Simulation summary

## Fm-3m Au(111) on Pnna BiTaO4(010)
r2SCAN+rVV10 results
remark: this method failed a lab check: work of separation
ideal work of separation: 0.472 J m⁻²

## tetragonal In (001) on a tetragonal TiAl<sub>3</sub> (112) substrate, fit 2
r2SCAN+rVV10 results
ideal work of separation: 1.56 J m⁻²
minimum interfacial distance: 2.85 Å
interfacial contact potential: -0.174 eV

## In0.375Al0.25Ga0.375Sb/In0.1875Ga0.8125Sb on GaSb(110)
HSE06 + SOC results
barrier height for electrons going from In<sub>0.375</sub>Al<sub>0.25</sub>Ga<sub>0.375</sub>Sb to In<sub>0.1875</sub>Ga<sub>0.8125</sub>Sb: -0.201 eV
barrier height for holes going from In<sub>0.375</sub>Al<sub>0.25</sub>Ga<sub>0.375</sub>Sb to In<sub>0.1875</sub>Ga<sub>0.8125</sub>Sb: -0.0301 eV
theoretical energy gap of In<sub>0.375</sub>Al<sub>0.25</sub>Ga<sub>0.375</sub>Sb: 0.683 eV
theoretical energy gap of In<sub>0.1875</sub>Ga<sub>0.8125</sub>Sb: 0.452 eV

## Mg1 Ni16 Sr2 in No. 160
DFT-r2SCAN results
K<sub>0</sub>: 133 GPa

## cubic Pt (100)/tetragonal Hg<sub>2</sub>GeSe<sub>4</sub> (001)
r2SCAN+rVV10 with HSE06 band edges results
remark: this method failed a lab check: a barrier's change between two metals on one substrate
electron Schottky barrier: 0.226 eV
hole Schottky barrier: 0.894 eV

## SnO on MoSi2N4
r2SCAN+rVV10 results
interlayer binding energy: 13.4 meV Å⁻²
interface spacing: 3.77 Å
interface dipole Δ: 0.139 eV

## I4/mmm ZrH2(101) on P-3m1 SrMg2Bi2(10-11)
r2SCAN+rVV10 with HSE06 band edges results
remark: this method failed a lab check: a barrier's change between two metals on one substrate
electron Schottky barrier: 0.364 eV

## cubic Cu (100) on a tetragonal SrZnF<sub>4</sub> (001) substrate
r2SCAN+rVV10 results
remark: this method failed a lab check: work of separation
ideal work of separation: 0.580 J m⁻²

## Fm-3m K2PdCl6(110) on P4mm BaTiO3(110)
r2SCAN+rVV10 with HSE06 band edges results
barrier height for holes going from K<sub>2</sub>PdCl<sub>6</sub> to BaTiO<sub>3</sub>: -1.10 eV
barrier height for electrons going from BaTiO<sub>3</sub> to K<sub>2</sub>PdCl<sub>6</sub>: -2.24 eV

## body-centered cubic vanadium (1 1 0) surface
DFT-r2SCAN results
surface formation energy: 2.65 J m⁻²
measured: V (bcc, Im-3m): mean surface energy = 2.5 J/m²

## hexagonal AuSn (10-11) on a cubic PbTe (100) substrate
r2SCAN+rVV10 results
remark: this method failed a lab check: work of separation
ideal work of separation: 0.886 J m⁻²

## tetragonal AlGaAs<sub>2</sub> (100) [zincblende (110)]/cubic GaAs (110) heterojunction
r2SCAN+rVV10 with HSE06 band edges results
barrier height for holes going from AlGaAs<sub>2</sub> to GaAs: -0.285 eV
barrier height for electrons going from GaAs to AlGaAs<sub>2</sub>: 0.159 eV
measured: the interface of GaAs with Al0.5Ga0.5As: valence band offset = 0.21 eV (in size, optical)

## CdSe/ZnTe on Zn0.5Cd0.5Te(001)
HSE06 + SOC results
barrier height for electrons going from CdSe to ZnTe: 1.15 eV
barrier height for holes going from CdSe to ZnTe: -0.685 eV
theoretical energy gap of CdSe: 1.25 eV
theoretical energy gap of ZnTe: 1.71 eV
measured: the interface of ZnTe with CdSe: conduction band offset = 1.35 eV (ZnTe's edge is the higher, film), valence band offset = 0.64 eV (ZnTe's edge is the higher, film)

## orthorhombic BaSiO<sub>3</sub> (001) on a TiO<sub>2</sub> (101) [P4<sub>2</sub>/mnm] substrate
r2SCAN+rVV10 results
ideal work of separation: 1.20 J m⁻²
minimum interfacial distance: 2.05 Å
interface dipole Δ: -2.84 eV

## Ru (0001) bonded to GeO<sub>2</sub> (101) (rutile structure)
r2SCAN+rVV10 results
remark: this method failed a lab check: a work of adhesion's change between two substrates
ideal work of separation: 2.07 J m⁻²
work of adhesion (limited to the metal's work of cohesion): 2.07 J m⁻²
equilibrium wetting angle θ<sub>eq</sub>: 111 degrees

## rhombohedral Ba<sub>3</sub>P<sub>2</sub>O<sub>8</sub> (01-15) on a tetragonal CuInSe<sub>2</sub> (103) substrate
r2SCAN+rVV10 results
ideal work of separation: 0.947 J m⁻²
minimum interfacial distance: 2.21 Å
interface dipole Δ: -1.62 eV